Sb6S4Se2Te3, sheet by GAM (remark: doubtful) → electron affinity χ 4.05 eV
tetragonal Ti4TaRu5 [P4/mmm, #123] by AM05 (remark: doubtful) → density of states N(E) averaged over approximately EF ± 0.2 eV 0.455 states/eV per atom
monoclinic YSeO3F [P21/m, #11], As_O defect (3-fold site), As doping level: 8.33% by GGA-PBEsol → cell spin magnetic moment 1 Bohr magnetons, maximum local spin moment 0.396 Bohr magnetons
tetragonal LaHf2Ir2 [I4/mmm, #139] by r²SCAN → lattice constant a 4.507 Å, lattice parameter c 11.04 Å
orthorhombic ordered Cd0.4Zn0.6S0.8Se0.2 [Imm2, #44], (100) slab, 3.9 Å thick film by r²SCAN+rVV10 → computed direct band gap 2.695 eV
Co3PtNi2 [P3m1], (11-20) surface, 7.7 Å film by HSE (remark: doubtful: the run may have ended in a false, metastable or unconverged electronic or spin state) → density of states N(E) averaged over approximately EF ± 0.2 eV 0.232 states/eV per atom, spin polarisation in the vicinity of the Fermi level 10.99 %
orthorhombic As5P [Aem2, #39] by LDA → isotropic shear modulus μ (Hill approximation) 20.71 GPa, polycrystalline Young's modulus (Hill) 53.66 GPa, Voigt-Reuss-Hill Poisson ratio ν_VRH 0.296
rhombohedral In4GaAl2As7 [R3m, #160], neutral As_In defect (site 2 of 4), 42 atoms/cell by GGA-PBEsol → cell spin magnetic moment 0.079 Bohr magnetons, maximum local spin moment 0.012 Bohr magnetons
SnO [P212121], (010) surface, 5.4 Å film by HSE → average nearest-neighbor distance 2.036 Å, vertical distance between the film's topmost and bottommost nuclei 4.084 Å, minimum interatomic distance 1.947 Å
tetragonal Y4Ge2N [I4/mmm, #139], (001) slab, 22.6 Å thick film by r²SCAN → density of states N(E) averaged over approximately EF ± 0.2 eV 0.699 states/eV per atom
monoclinic ordered Ta0.25Nb0.75NiSi [Pm, #6] by r²SCAN → vt (polycrystal) 3.552 km s⁻¹, Debye temperature from elastic constants 497.7 K
orthorhombic Ca3Pt2Au [Cmmm, #65] by optPBE-vdW (remark: doubtful: it includes the strain energy of another functional's geometry) → enthalpy of formation -0.97 eV per atom
tetragonal UPS [P4/nmm, #129], (100) slab, 3.7 Å thick film by PBEsol+D4 → electron work function 4.40 eV
hexagonal Ca3Mg3In2 [P-62m, #189], neutral Mg_In defect, 24 atoms/cell by LDA → density of states N(E) averaged over approximately EF ± 0.4 eV 0.671 states/eV per atom
monoclinic SnSi3C [Cm, #8], neutral Vac_Sn defect (4-fold site), relative to the pure elements, supercell of 30 atoms by r²SCAN → ΔEf -0.38 eV
hexagonal ScZr2Zn6 [P6/mmm, #191], (10-10) slab, 6.4 Å thick film by r²SCAN+rVV10 → density of states N(E) averaged over approximately EF ± 0.2 eV 0.867 states/eV per atom